{"formula": "amorphous O-Y (40 at.% Y, balance O)", "case": "nickel at an interstitial site, averaged over sites", "xc": "HSE06 hybrid DFT", "remark": "this method missed its lab check; a learned potential made the glass; only 2 of 5 sites gave a value", "vertical defect level below Ec, charge state +1 to 0 [eV]": 0.09}
{"formula": "amorphous O-Ge (33.3 at.% Ge, balance O)", "case": "tungsten atom occupying a germanium site, averaged over sites", "xc": "HSE06 hybrid DFT", "remark": "this method missed its lab check; a learned potential made the glass; often inside a band", "vertical defect level below Ec, charge state +1 to 0 [eV]": -0.03}